{"compound": "triclinic iridium ditelluride", "space_group": "P-1, no. 2", "system": "arsenic dopant on a tellurium site (site 3 of 5), 1/30 substitution", "method": "HSE06", "density of states within about 0.4 eV of the Fermi level [states/eV per atom]": 0.331}
{"compound": "Y3Ni2AuIn3", "space_group": "P-62m", "method": "PET-OMat-S (machine-learned potential)", "remark": "without LO-TO splitting", "highest zone-center phonon frequency [cm⁻¹]": 174}
{"compound": "c-boron nitride", "method": "TASK", "median energy of the optical transitions [eV]": 13.88}
{"compound": "Au-In-Sn compound Au₃In₄Sn₂", "space_group": "P-3m1, no. 164", "system": "neutral tin-site vacancy, 36-atom cell, μi = μi(pure element)", "method": "PBEsol", "formation energy [eV]": 0.9}